First-principles data

[PBE+D4] wurtzite AlN (P63mc), (10-10) surface, 5.4 Å film (remark: doubtful: it includes the strain energy of another functional's geometry): surface energy σ = 2.37 J m⁻²
[MACE-MPA-0 (machine-learned potential)] monoclinic Sr₂CN₂Cl₂ (C2/m), (100) surface plane, 9.5 Å slab: surface energy σ = 0.74 J m⁻²
[SevenNet-0 (machine-learned potential)] orthorhombic iron monoboride (Pnma), (001) surface plane, 5.9 Å slab: surface energy σ = 2.58 J m⁻²
[GGA-PBE] orthorhombic HfPtGe₂ (Pmn2₁), (100) surface plane, 5.8 Å slab: surface energy σ = 1.27 J m⁻²
[MACE-MPA-0 (machine-learned potential)] monoclinic WCrSi₄ (C2/m), (100) surface plane, 11.5 Å slab: surface energy σ = 1.74 J m⁻²
[SevenNet-0 (machine-learned potential)] monoclinic Pb₃Se₂Te (P2₁/m), (010) surface plane, 8.8 Å slab: surface energy σ = 0.21 J m⁻²
[PET-OMat-S (machine-learned potential)] orthorhombic RuNiGe₂ (Pmn2₁), (010) surface plane, 11.2 Å slab: surface energy σ = 1.99 J m⁻²
[GGA-PBE] tetragonal PbRuO₄ (P4̄2₁m), (100) surface plane, 7.1 Å slab: surface energy σ = 0.22 J m⁻²
[PBE+D3] In2PSb (R3m), (11-20) surface, 8.8 Å film (remark: doubtful: it includes the strain energy of another functional's geometry): surface energy σ = 0.52 J m⁻²
[MACE-MPA-0 (machine-learned potential)] In3PAsSb (Imm2), (010) surface, 4.4 Å film: surface energy σ = 0.39 J m⁻²
[PET-MAD-S 1.6 (machine-learned potential)] orthorhombic Al₅P₃As₂ (Imm2), (100) surface plane, 3.9 Å slab: surface energy σ = 0.73 J m⁻²
[DFT-LDA] BaAg2TiSe4 (I222), (001) surface, 12.6 Å film (remark: doubtful: it includes the strain energy of another functional's geometry): surface energy σ = 0.42 J m⁻²
[MACE-MPA-0 (machine-learned potential)] orthorhombic TiGeSi (F222), (110) surface plane, 8.5 Å slab: surface energy σ = 1.93 J m⁻²
[MACE-MPA-0 (machine-learned potential)] monoclinic TaNO (C2/m), (100) surface plane, 12.4 Å slab: surface energy σ = 0.99 J m⁻²
[GGA-PBE] orthorhombic Ru₂PAs (Pmc2₁), (010) surface plane, 13.0 Å slab: surface energy σ = 1.86 J m⁻²
[WC] orthorhombic BaGe₅ (Imma), (110) surface plane, 8.4 Å slab (remark: doubtful: it includes the strain energy of another functional's geometry): surface energy σ = 0.70 J m⁻²